Within ωB97M-V//ωB97X-D3(BJ), gaseous YCp(SiH3) (name: (cyclopentadienyl)(silyl)yttrium) (remark: not checked against measurements) is found to have an adiabatic ionization energy of 5.44 eV.
Within r²SCAN on HSE06 geometries, Ag on Si's site in diamond cubic Si [Fd-3m] (charge +1, spin 1, about Cs symmetry, nucleus: Si with 3 Si at 2.33 to 2.36 Å and 1 Ag at 2.47 Å, 4.12 Å from the atom with the most spin, mean of 2 alike) (remark: the ground state is unsure; the isotropic part lacks core polarization) is found to have an isotropic ²⁹Si hyperfine coupling a of -46.4 MHz and an axial ²⁹Si hyperfine coupling b (A∥ = a + 2b) of -15.9 MHz.